Calculated properties

Within PBE+D3(BJ), InGa3Se3S in P3m1 (+1% biaxial strain in the (0001) plane) is found to have a hole eff. mass (directional harmonic avg.) of 0.205 m0, an E(ε) − E(0) of 1.551 meV per atom and an average of the two in-plane principal stresses (tension taken as positive) of 0.983 GPa. HfAuGa in P-6m2, hexagonal (+4.5% biaxial strain in the (0001) plane, other dimensions held) was studied in vdW-DF-C09, where its D(E) averaged from about 0.2 eV below to about 0.2 eV above E_F equals 0.497 states/eV per atom, its E(ε) − E(0) equals 76.97 meV per atom and its average of the two in-plane principal stresses (tension taken as positive) equals 13.47 GPa.